DFT results

PBEsol gives Lu₂MgPd₃ (P4/mmm) a net magnetization of 0.00 μ_B/atom.

r²SCAN+rVV10 predicts that Ti₃C₂Cl₂ (P3̄m1) has a net magnetization of 0.00 μ_B/atom.

r2SCAN predicts that LaZnPO (P3m1) has a net magnetization of 0.00 μ_B/atom.

r²SCAN+rVV10 gives Sr₃GaN₃ (P6₃/m) a net magnetization of 0.00 μ_B/atom.

r2SCAN gives CaPdN (P42/mmc) a net magnetization of 0.00 μ_B/atom.

r²SCAN+rVV10 gives Li₃B₄ (R3̄m) a net magnetization of 0.00 μ_B/atom.

PBE0 gives lithium fluoride a net magnetization of 0.00 μ_B/atom.

r²SCAN+rVV10 predicts that Mg₂Pd (I4/mmm) has a net magnetization of 0.00 μ_B/atom.

r2SCAN predicts that PbBrCl (P21/m) has a net magnetization of 0.00 μ_B/atom.

r2SCAN predicts that LaBiI₂F (P3m1) has a net magnetization of 0.00 μ_B/atom.

LDA predicts that ZrNb2MoN4 (P-6m2) has a net magnetization of 0.00 μ_B/atom.

r2SCAN gives Pb₃Zn₁₇S₁₇ (P3m1) a net magnetization of 0.00 μ_B/atom.

r2SCAN gives AgCu₂SbTe₄ (I4̄2m) a net magnetization of 0.00 μ_B/atom.

r2SCAN predicts that CaAuSn (F-43m) has a net magnetization of 0.00 μ_B/atom.

r²SCAN+D4 predicts that BiCdO₂I (P2₁/m) has a net magnetization of 0.00 μ_B/atom.

r2SCAN predicts that YThS2 (P4/mmm) has a net magnetization of 0.00 μ_B/atom.

vdW-DF3-opt2 predicts that SbTe₂ (P3̄m1) has a net magnetization of 0.00 μ_B/atom.

r²SCAN+rVV10 gives tetragonal BiOBr (P4/nmm) a net magnetization of 0.00 μ_B/atom.

r2SCAN predicts that ZrZnGe (I4/mmm) has a net magnetization of 0.00 μ_B/atom.

r2SCAN gives thorium nitride chloride (P4/nmm) a net magnetization of 0.00 μ_B/atom.

HSE06+D3 predicts that germanium telluride (P6₃mc) has a net magnetization of 0.00 μ_B/atom.

r2SCAN predicts that Hg₆TlIn₄ (P4/mmm) has a net magnetization of 0.00 μ_B/atom.

r2SCAN predicts that NaLuHg₂O₄ (C2/c) has a net magnetization of 0.00 μ_B/atom.

r2SCAN gives CsLuInF₇ (P4mm) a net magnetization of 0.00 μ_B/atom.

PBEsol predicts that Ba3Ga3Si2AsO14 (P321) has a net magnetization of 0.00 μ_B/atom.

r²SCAN+rVV10 predicts that CsRbSe (P4/nmm) has a net magnetization of 0.00 μ_B/atom.

r²SCAN+rVV10 gives Cs3SbSe3 (P213) a net magnetization of 0.00 μ_B/atom.

r²SCAN+rVV10 predicts that NaSrSn₂P₂ (P4mm) has a net magnetization of 0.00 μ_B/atom.

PBEsol gives Lu₃ScSb₂ (P4̄m2) a net magnetization of 0.00 μ_B/atom.

r2SCAN gives sodium trichloride (R3̄m) a net magnetization of 0.00 μ_B/atom.

r²SCAN+rVV10 predicts that LiB5C (P212121) has a net magnetization of 0.00 μ_B/atom.

r²SCAN+rVV10 gives CsSrBrCl₂ (I4/mcm) a net magnetization of 0.00 μ_B/atom.